RuNi$_5$ (space group Pmmn, orthorhombic), (010) slab, 15.0 Å film by DFT-r2SCAN -> work function 4.5 eV
PdCu3 (space group P63/mmc), (10-10) surface, 9.0 Å film by DFT-HSE06 -> work function 4.8 eV
Y$_3$PdIn$_2$Al$_3$ (space group P-62m, hexagonal), (10-10) slab, 12.3 Å film by DFT (LDA) -> work function 3.3 eV
AuCu2Zn, (110) film, about 9 Å thick ({101} on the underlying tetragonal axes), with Ag for the outermost Au by DFT-HSE06 -> work function 4.6 eV
Ti$_6$RuFe, (100) film, about 11 Å thick ({110} on the underlying tetragonal axes) by DFT-HSE06 -> work function 4.2 eV
UNI (space group P4/nmm, tetragonal), sheet, 2 layers by BEEF-vdW (remark: doubtful) -> work function 4.7 eV
MoReS4 (space group Pmmn), sheet, 1 layer by rev-vdW-DF2 -> work function 4.8 eV
FeCo$_3$Ge (space group Cmcm, orthorhombic), (001) slab, 7.9 Å film by DFT-r2SCAN -> work function 4.7 eV
HfPtPb, (110) film, about 11 Å thick, with Si for the outermost Pb by SOGGA -> work function 4.0 eV
La$_3$Ir (space group Pnma, orthorhombic), (100) slab, 3.7 Å film by DFT-HSE06 -> work function 2.5 eV
InSiS$_3$, Si$_\text{In}$ (q = 0) center in a sheet, 30-atom cell by DFT-PBEsol (remark: doubtful) -> work function 4.7 eV
CaRhSiN (space group P4/nmm, tetragonal), (100) slab, 5.8 Å film by DFT-r2SCAN (remark: doubtful) -> work function 3.7 eV